First-principles data

At the r2SCAN+rVV10 level, gallium incorporated on the nickel sublattice (Ga_Ni) in NiSi (Pmmn, No. 59) (1 out of 16) (remark: doubtful: it includes the strain energy of another functional's geometry) shows a substitutional energy of 3.11 eV.

At the LAK level, Bi substituting for Pb (next to 6 Te) in Pb3Sn3SeTe5 (P2/m) (1 in 6) (remark: doubtful: it includes the strain energy of another functional's geometry) shows a substitutional energy of 1.51 eV.

At the r²SCAN level, zirconium incorporated on the yttrium sublattice (Zr_Y) in CrB-type YSi (1 out of 16) shows a substitutional energy of 0.26 eV.

At the HSE06 level, hafnium incorporated on the copper sublattice (Hf_Cu) in roquesite (CuInS2) (1 out of 8) shows a substitutional energy of 1.84 eV.

According to PET-MAD-S 1.6 (machine-learned potential), antimony incorporated on the silicon sublattice (Sb_Si) (site 4 of 8) in Hf3Ti5Si8 (Pm, No. 6) (1 out of 16) has a substitutional energy of 1.90 eV.

According to PET-OMat-S (machine-learned potential), arsenic incorporated on the tin sublattice (As_Sn) in Ca2Pt2Sn (C2/m, No. 12) (1 out of 6) has a substitutional energy of -0.06 eV.

According to r²SCAN, Mo substituting for Ta (site 4 of 5) in Ta5NbC3 (P3m1) (1 in 20) has a substitutional energy of 0.94 eV.

At the HSE06 level, Al substituting for Sn in SnSi2Ge3 (P21) (1 in 4) (remark: doubtful: it includes the strain energy of another functional's geometry) shows a substitutional energy of 0.33 eV.

According to PET-OMAD-S+D3(BJ) (machine-learned potential), Sn substituting for Ga (site 2 of 2) in In3Ga2P4As (Cm) (1 in 6) has a substitutional energy of 0.66 eV.

At the r2SCAN+rVV10 level, indium incorporated on the phosphorus sublattice (In_P) (site 2 of 5) in BeP2 (C2/c, No. 15) (1 out of 32) shows a substitutional energy of 2.40 eV.

According to MACE-MPA-0 (machine-learned potential), gallium incorporated on the aluminum sublattice (Ga_Al) in ScAl2Si (P4/mmm, No. 123) (1 out of 16) has a substitutional energy of -0.06 eV.

According to SevenNet-l3i5 (machine-learned potential), indium incorporated on the silicon sublattice (In_Si) (site 3 of 3) in Mg9Si5 (P6_3/m, No. 176) (1 out of 10) has a substitutional energy of 0.17 eV.

At the PBEsol level, silicon incorporated on the gallium sublattice (Si_Ga) in chalcopyrite CuGaSe2 (1 out of 8) shows a substitutional energy of 1.68 eV.

At the MS1 level, Ir substituting for Pt (site 2 of 2) in Ti2MnFePt2Ga2 (P-4m2) (1 in 8) (remark: doubtful: it includes the strain energy of another functional's geometry) shows a substitutional energy of 0.02 eV.

At the PET-OMat-S (machine-learned potential) level, Pb substituting for Bi in Sr3Pd4Bi2Sb2 (P-3m1) (1 in 8) shows a substitutional energy of -0.05 eV.

According to rev-vdW-DF2, lead incorporated on the aluminum sublattice (Pb_Al) in PdAl2 (Fm-3m, No. 225) (1 out of 32) (remark: doubtful: it includes the strain energy of another functional's geometry) has a substitutional energy of 1.54 eV.